2H-molybdenum disulphide (space group P6_3/mmc), F–Se complex (F_S–Se_S), 2H polytype, at the measured lattice, charge +1, atom: Se with 3 Mo at 2.51 to 2.53 Å, 6 S at 3.15 to 3.24 Å and 1 F at 3.18 Å, part of the defect by r²SCAN ΔSCF (remark: such values missed their lab check, which had only other elements) → Se 3d XPS chemical shift vs. Se on the S site (q = 0) 0.41 eV, initial-state Se 3d binding-energy shift with respect to the Se_S defect with charge 0 0.41 eV, core-hole screening contribution to the Se 3d binding-energy shift with respect to substitutional Se_S with charge 0 0.00 eV